DFT results

## tetragonal CuO4Sn3 [P4mm], -0.8% (001) biaxial strain
PBE+D3(BJ) results
atomic volume: 16.3 A^3/atom